| compound | case | functional | remark | log10 of the uptake rate ratio, TiN(100) versus SiO2, 150 °C |
|---|---|---|---|---|
| clean TiN(100) vs. a-SiO2 with 4.1 OH/nm² | initial uptake of (1-ethyl-1,4-cyclohexadiene)(ethylbenzene)ruthenium after the inhibitor butanal (100 Pa; a full layer wherever it stays), under 10 Pa of precursor | transition-state theory on optB88-vdW//r2SCAN+rVV10 (no better than guessing on published processes) | r2SCAN+rVV10 missed its lab check on sticking probabilities; first steps on ideal surfaces, not a film's selectivity; one patch of a glass that a learned potential made; the reference surface relaxed to a lower form; the slab has a lower form; this approach missed its lab check on selectivity; uptake on SiO2 is rough; uptake on TiN(100) may be too low | -56.2 |